Simulation summary

compound, symmetry, system, theory, computed band gap [eV]
SrThN2, R-3m, -, HSE06, 1.90
Th₆HgTe₅, P4/mmm, non-spin-polarized, r2SCAN+rVV10, 0.00